DFT results

We ran r²SCAN on the (110) surface of In<sub>2</sub>MoO<sub>6</sub> (space group P4<sub>2</sub>/mnm, No. 136) and found that its surface energy is 0.8 J m-2.
We ran Boltzmann transport at a constant relaxation time (r2SCAN's bands fitted to HSE06's, with spin-orbit coupling) on Cu2InAlS4 (space group I-4) (temperature: 600, bands: hse06, doping: 19) and found that its Seebeck coefficient at 600 K and a hole concentration of 10¹⁹ cm⁻³ in the constant relaxation time approximation is 542 μV/K, its conductivity effective mass m*<sub>c</sub> for 10¹⁹ cm⁻³ p-type doping at 600 K is 1.31 mₑ, its p-type complexity factor N<sub>v</sub>*K* at 600 K and p = 10¹⁹ cm⁻³ is 4.2, its power factor S²σ at optimal hole doping at 600 K for a relaxation time of 10 fs is 51.6 μW/(cm K²), its peak thermoelectric power factor (PF) for holes along the most favourable axis at 600 K with a constant relaxation time of 10 fs is 57.0 μW/(cm K²) and its p-type power factor anisotropy at 600 K (best-axis peak over worst-axis value at the same doping) is 1.2.
We ran HSE06, with r2SCAN's spin-orbit correction on Sb<sub>2</sub>S<sub>3</sub> (space group Pnma, No. 62) and found that its calculated band gap energy E<sub>g</sub> of the photodiode material is 1.60 eV.
When Mg2FeAlPO3 (space group P4/nmm) (gap: HSE06) is calculated with an index that was given by hand (remark: with an index that was given by hand), the best focus (BF) difference between two pitches on the photomask is 15.0 nm, the absorber thickness for OD = 3 at λ = 193 nm is 96 nm, the contrast of the reticle's dense line/space pattern is 99.8 % and the optical constant n of the film at a wavelength of 193 nm is 2.65.
We ran AMSET without the carriers' screening of phonons (r2SCAN's bands fitted to HSE06's, with spin-orbit coupling) on CaBi2Te4 (space group R-3m) and found that its hole mobility at 600 K (AMSET) is 39 cm2/V·s, its (S²σ)_max for hole doping (AMSET, T = 600 K) is 3.0 μW/(cm K²), its Seebeck coefficient calculated with AMSET at 600 K and a hole concentration of 10¹⁹ cm⁻³ is 104 μV/K, its p-type zT_max at 600 K for an assumed κ<sub>lat</sub> is 0.14, its hole mobility μ<sub>h</sub> at 600 K along the second-highest-mobility axis (AMSET) is 54 cm2/V·s and its inverse hole lifetime due to polar phonons in the impurity-free crystal at 600 K is 139.9 per ps.
We ran r²SCAN on quartz-type AlAsO<sub>4</sub> and found that its crystallographic density D<sub>x</sub> is 3.34 g/cm3, its ΔE vs. competing phases is -91 meV/atom and its cohesive energy of the solid is 5.15 eV/atom. As measured, it has a density of 3.25 g/cm³ (trigonal, 298 K).
We ran r2SCAN+rVV10 on ErAgTe<sub>2</sub> (space group P3m1, No. 156) and found that its atomic volume is 31 Å3/atom.
When CsAg(NO<sub>3</sub>)<sub>2</sub> (space group C2/m, No. 12) is calculated with r2SCAN+rVV10, the ΔE<sub>f</sub> is -0.7 eV/atom.
We ran r²SCAN on CsCr2Te4 (space group P2/m) and found that its modulus of rigidity is 12 GPa and its elastic modulus (E) is 31 GPa.
We ran optB86b-vdW on InGeSe (space group R-3m, No. 166) and found that its crystallographic density D<sub>x</sub> is 5.32 g/cm3 and its ΔE vs. competing phases is 8 meV/atom.
We ran optB86b-vdW on Ta3Mo5 (space group Immm) and found that its crystallographic density D<sub>x</sub> is 13.02 g/cm3, its ΔE vs. competing phases is 2 meV/atom and its density of states at the Fermi level is 0.49 per eV per atom.
When Zr8SnSi7 (space group P-1) is calculated with r2SCAN, Reuss's bound at 300 K, the B<sub>R</sub> (300 K, r2SCAN) is 136.0 GPa.
We ran r²SCAN on ScPt2In2 (space group Pmmn) and found that its intrinsic resistivity at 300 K is 25 uOhm cm.
When the (20-1) surface of AgGaTeS (space group Cc) is calculated with r2SCAN+rVV10, the surface energy is 0.5 J m-2.
We ran Meep, on r2SCAN+rVV10 with the gap of HSE06 on CaV<sub>3</sub>O<sub>5</sub> (space group Cmcm, No. 63) and found that its extinction ratio of the wire grid at 365 nm is 6.2 dB and its optical transmission through the wire-grid polarizer (WGP) at 365 nm is 82 %.
When the (111) surface of La<sub>3</sub>HfO (space group Pm-3m, No. 221) is calculated with r2SCAN+rVV10, the work function is 3.4 eV.
We ran AMSET without the carriers' screening of phonons (r2SCAN's bands fitted to HSE06's, with spin-orbit coupling) on Ag<sub>2</sub>In<sub>2</sub>SiSe<sub>6</sub> (space group Cc, No. 9) and found that its μ<sub>n</sub> at 600 K from AMSET is 79 cm2/V·s, its peak n-type thermoelectric power factor S²σ at 600 K from AMSET is 3.9 μW/(cm K²), its AMSET-predicted Seebeck coefficient α at 600 K for 10¹⁹ cm⁻³ electron doping is -186 μV/K, its zT_max (n-type, 600 K, assumed κ<sub>lat</sub>) is 0.20, its AMSET-calculated n-type mobility at 600 K along the axis with the second-highest mobility is 77 cm2/V·s and its inverse electron lifetime due to polar phonons in the impurity-free crystal at 600 K is 108.9 per ps.
We ran GGA-PBEsol on CaMnSiO4 (space group Pnma) (temperature: 300) and found that its four-phonon scattering fraction for heat-carrying phonons at room temperature (BTE, PBEsol) is 8.7 % and its PBEsol BTE phonon MFP at 50% thermal conductivity accumulation at room temperature is 21.5 nm.
We ran GGA-PBEsol on the (10-1) surface of Nd<sub>2</sub>IrAg (space group P2<sub>1</sub>/m, No. 11) and found that its surface energy is 0.9 J m-2.
When Cu5In (space group P-62m) is calculated with r²SCAN, the net magnetic moment μ is 0.0 μB/atom.
When hcp Ni (space group P6<sub>3</sub>/mmc, No. 194) is calculated with r²SCAN, the bulk modulus K is 214 GPa. In the lab, Ni (Fm-3m) shows a bulk modulus of 177 GPa (298 K).
We ran G₀W₀@r2SCAN on ZrSnS<sub>3</sub> (space group Pnma, No. 62) and found that its G0W0 Fermi surface complexity factor for electrons is 4, its m<sub>e</sub>* (G0W0, lightest direction) is 0.29 mₑ, its G₀W₀ conduction-band effective mass in the heavy-mass direction is 5.06 mₑ, its assured Fermi surface complexity factor for electrons from G0W0 is 4 and its assured electron density-of-states effective mass (G0W0) is 1.90 mₑ.
When Sr<sub>3</sub>MgGeN<sub>4</sub> (space group Pnna, No. 52) is calculated with HSE, the HSE06 BTE lattice thermal conductivity κ<sub>L</sub> in the best-conducting direction at room temperature is 3.95 W/(m K).
We ran HSE on KTb2CuTe4 (space group Cmcm) (remark: 4f levels left out) and found that its calculated E<sub>gap</sub> is 1.2 eV.
We ran DD-r2SCANH with spin-orbit coupling on double perovskite Ca<sub>2</sub>ScNbO<sub>6</sub> and found that its calculated E<sub>gap</sub> is 5.7 eV.
We ran r2SCAN+rVV10 on hexagonal Ge<sub>2</sub>Sb<sub>2</sub>Te<sub>5</sub> (space group P-3m1, No. 164) and found that its modulus of rigidity is 21 GPa and its elastic modulus (E) is 52 GPa.
We ran r²SCAN on the (010) surface of Ba<sub>2</sub>CuGeSi<sub>2</sub> (space group Fmmm, No. 69) and found that its work function is 1.8 eV.
We ran Boltzmann transport with scattering in proportion to the density of states (r2SCAN's bands fitted to HSE06's, with spin-orbit coupling) on cinnabar CdTe and found that its S (p-type, 10²¹ cm⁻³, 600 K, 1/τ ∝ DOS) is 4 μV/K.
When TiSiO<sub>3</sub> (space group C2/m, No. 12) is calculated with r2SCAN+U+rVV10, the bulk modulus K is 144 GPa.
We ran r2SCAN+rVV10 on Sb<sub>4</sub>As<sub>2</sub>Se<sub>3</sub> (space group P-3m1, No. 164) and found that its bulk modulus K is 36 GPa.
We ran vdW-DF3-opt2 on Ba<sub>4</sub>N<sub>2</sub>Cl<sub>5</sub> (space group Immm, No. 71) and found that its crystallographic density D<sub>x</sub> is 3.98 g/cm3 and its ΔE vs. competing phases is 68 meV/atom.
We ran r2SCAN, Reuss's bound at 300 K on BaLaGa3O7 (space group Cmm2) and found that its B<sub>R</sub> (300 K, r2SCAN) is 100.7 GPa.